DFT results

Crystal  Space group  Functional  Remark  E_mix (ref. MgF₂ and CdF₂, both P42/mnm) [meV/atom]
ordered Mg₀.₇₅Cd₀.₂₅F₂  #71  optB86b-vdW  doubtful: it includes the strain energy of another functional's geometry  25.93